Simulation summary

compound & space group & theory & remark & energy of mixing from PtCu3 and PtAg3 in the Pm-3m structure [meV/atom] \\
\hline
orthorhombic Pt2Cu3Ag3 & No. 69 & BLYP & doubtful: the cell and its end members may not have kept one structure & 75.75 \\
tetragonal Pt2Cu5Ag & No. 139 & HSE12 & doubtful: the cell and its end members may not have kept one structure & 38.45 \\